Computed values

[GGA-PBEsol] GeBi2Te4, sheet, strained +0.5% along both in-plane axes (remark: without LO-TO splitting): highest zone-center phonon frequency = 179 cm-1
[GGA-PBEsol] Nb5TaAs2P4 in #44: volume = 16.1 Å³/atom